At the r²SCAN+rVV10 level, Cu_5 on α-cristobalite SiO2(101) with 4.9 F/nm² (no reaction with the surface) (remark: this method missed its lab check) shows an energy of the heaped or upright form less the flat-lying form of -0.11 eV.

At the RPBE level, a 5-atom Rh cluster on bare TiC(100) (unreacted with the surface) (remark: the same calculation in r2SCAN+rVV10 missed its lab check; a larger cell may hold a lower, longer shape; rests on an intact structure that is metastable against reacting with the surface) shows an energy of the heaped or upright form less the flat-lying form of 0.45 eV.

According to r²SCAN+rVV10, a 3-atom In cluster on bare AlN(10-10) (unreacted with the surface) (remark: this method missed its lab check) has an energy of the heaped or upright form less the flat-lying form of 1.04 eV.

At the r²SCAN+rVV10 level, Ru6 cluster on Cu(111) (no reaction with the surface) (remark: this method missed its lab check; its magnetic state differs between methods) shows an energy of the heaped or upright form less the flat-lying form of 0.46 eV.